Computed values

Ba2ZnSb2(010) surface [Ibam] by r²SCAN -> E_vac − E_VBM 2.94 eV